Q: What does PBEsol give for NbScSi$_2$ (Pmn2$_1$) (remark: doubtful)?
A: The Voigt–Reuss–Hill shear modulus is 101.2 GPa, the Young's modulus E in the Hill approximation is 247.1 GPa, the Poisson's ratio (Hill) is 0.221, the longitudinal acoustic velocity (polycrystalline average) is 7.519 km/s, the transverse acoustic velocity v$_T$ in polycrystalline form is 4.501 km/s and the Debye temperature Θ$_D$ from the average sound velocity is 586.9 K.

Q: What does r2SCAN give for the neutral Cd vacancy in CdO$_2$Zn (Pmm2) (biaxially strained by +1% in the (100) plane (ordered-cell indices), supercell of 32 atoms)?
A: The net spin magnetic moment per cell is 2 μ_B and the maximum spin magnetic moment on a single atom is 0.313 μ_B.

Q: What does MACE-MPA-0 (machine-learned potential) give for GeSi$_5$Sn$_2$ (Pm)?
A: The bulk modulus B$_0$ is 74 GPa.

Q: What does PBE give for a (010)-oriented surface of CN$_3$Nb$_2$Ta$_2$ (C2/m) (4.5 Å slab) (remark: doubtful: it includes the strain energy of another functional's geometry)?
A: The surface energy per unit area is 2.8 J/m^2.

Task: estimate the PBE+D3(BJ) result for Al substituting for Ga (site 2 of 2) in defect chalcopyrite HgGa2Se4 (I-4) (1 in 10).
Answer: computed widest DOS gap near the Fermi level E$_F$ 1.017 eV and computed ε(lowest unoccupied) − ε(highest occupied) 1.017 eV
In experiments on undoped HgGa2Se4 (I-4), the band gap is 1.95 eV (single crystal, photoelectric measurements).

Q: What does PBEsol give for a (010)-oriented surface of AlAs$_3$Ga$_2$ (Imm2) (6.0 Å slab)?
A: The EA is 5.0 eV.

Task: estimate the PBE result for a (001)-oriented surface of Al$_4$Ni$_3$ (C2/m) (9.1 Å slab).
Answer: WF 4.4 eV

Task: estimate the PET-MAD-S 1.6 (machine-learned potential) result for Au$_3$Ir$_2$Pt (P4mm).
Answer: elastic stiffness constant C$_{44}$ 32.63 GPa and highest Γ-point phonon frequency of the simulation cell 203.1 cm-1

Q: What does PBEsol give for Ca$_4$GeSn$_3$Sr$_4$ (Pm)?
A: The density is 3.962 g cm⁻³, the average nearest-neighbor distance is 3.203 Å, the cell length a is 8.247 Å, the cell parameter along the b axis is 5.081 Å, the lattice constant c is 9.399 Å and the cell angle beta (conventional cell) is 90.67 deg.

Task: estimate the PBE result for In_Al× in rhombohedral Al1 Ga1 In2 O6 (No. 146) (40-atom cell).
Answer: average outward breathing displacement of the defect's nearest neighbours 0.173 Å and largest displacement magnitude among host-lattice atoms 0.214 Å

Task: estimate the PBE result for a Si-on-P substitution (site 2 of 2) in AsGa$_8$P$_7$ (F$\bar{4}$3m) (14.3% Si-doped).
Answer: computed widest DOS gap near the Fermi level E$_F$ 0.986 eV and computed ε(lowest unoccupied) − ε(highest occupied) 0.000 eV

Q: What does PBE give for a P-on-Te substitution (site 4 of 5) in Pb$_4$SeTe$_5$Zn$_2$ (Pm) (20% P-doped) (remark: doubtful)?
A: The net spin magnetic moment per cell is 0.200 μ_B and the maximum spin magnetic moment on a single atom is 0.068 μ_B.